Computed values

When monoclinic Mn2CrSbO6 (P2_1/c) is calculated with r2SCAN+U and HSE06, the static dielectric constant κ is 24.2.
When orthorhombic La3AsS6 (Cmc2_1) is calculated with r2SCAN and r2SCAN+rVV10, the static dielectric constant κ is 13.4.